LaGeSe3 [P21/c] by r2SCAN+D4 -> ρ 5.91 g/cc, E_compound − E_competing phases 67 meV atom⁻¹
InMoP3O12 [R-3, No. 148], Ag interstitial defect by r²SCAN (remark: may include the filling of a band) -> binding energy (BE) of one additional Ag atom 0.15 eV